DFT results

crystal; space group; case; theory; result
Ir2Ga5 intermetallic; C2/c; under uniaxial strain of -3% in the [010] direction; PBEsol; volume 15.7 Å³ per atom
Mg3IrO6; R-3; -1% biaxial strain in the (0001) plane; r2SCAN; "density of states within about 0.4 eV of the Fermi level 0.621 states/eV per atom; energy relative to the unstrained cell 1.794 meV/atom; mean in-plane stress, positive in tension -2.480 GPa"